Ru substituting for Cu at the coincidence interface of Al-terminated θ-CuAl2(001) with N-terminated WC-type TaN(0001), substituting on the most open Cu site, one solute atom per 1.08 nm², matched at 3:15 surface cells, rotated by 15°, TaN strained by 0.1% and -3.7%
functional: DFT (r2SCAN)
remark: not checked against measurements; an idealized interface, with no sites tried inside the TaN
segregation energy relative to a substitutional site in bulk CuAl₂ (negative = favorable segregation): 0.25 eV

Zr substituting for Cu at the coincidence interface of Al-terminated θ-CuAl2(001) with two sheets of graphene, one solute atom per 1.08 nm², matched at 3:20 surface cells, rotated by 15°, graphene strained by 3.5% and -0.4%
functional: rev-vdW-DF2
remark: not checked against measurements; an idealized interface, with no sites tried inside the graphene; a lower, rearranged form isn't counted
segregation energy at the most stable site, relative to a substitutional site in bulk CuAl₂ (negative = favorable segregation): -0.94 eV

Ag in place of Al at the Σ = 5 (310) symmetric tilt grain boundary (tilt axis [001]) in θ-CuAl₂, Al-site substitution at the loosest site, GB area per solute 0.91 nm²
functional: DFT (r2SCAN)
remark: not checked against measurements
segregation energy relative to a substitutional site in bulk CuAl₂ (negative = favorable segregation): -0.49 eV